Calculated properties

* monoclinic Ru3FeSc2C2P2 (Cm): PBEsol+DMFT theoretical band gap 0.0 eV
* tetragonal RhRuHf4 (P4/mmm): r2SCAN theoretical band gap 0.0 eV
* orthorhombic KGeNO (Pca21), (100) facet, d_slab = 8.6 Å: LDA theoretical band gap 2.2 eV
* NbSe2Br2 (C2/m): HSE06+D3 theoretical band gap 1.9 eV
* Pb4Cd3Te3Se4 (Cm): HSE06 theoretical band gap 0.7 eV
* triclinic CdAuAgO4 (P-1): HSE06 theoretical band gap 2.3 eV
* orthorhombic NiCa2 (Cmcm): HISS theoretical band gap 0.0 eV
* cubic SnNb2Ti (F-43m), (110) facet, d_slab = 4.6 Å: HSE06 theoretical band gap 0.0 eV